[DD-PBE0 on HSE06 geometries] zincite (zinc monoxide), Cu-Na pair (CuZn–NaZn), charge 0, spin 1, about Cs symmetry, nucleus: Cu with 4 O at 1.84 to 1.93 Å, part of the defect and with the most spin (remark: not checked against measurements): CQ(⁶³Cu) = 51.8 MHz
[r2SCAN on HSE06 geometries] sapphire (aluminum(III) oxide), Zn-Cu pair (Zn_Al–Cuᵢ), charge +1, spin 1/2, about C1 symmetry, nucleus: Cu with 6 O at 1.95 to 2.09 Å, 1 Zn at 2.18 Å and 1 Al at 2.28 Å, part of the defect and with the most spin (remark: not checked against measurements): CQ(⁶³Cu) = 111 MHz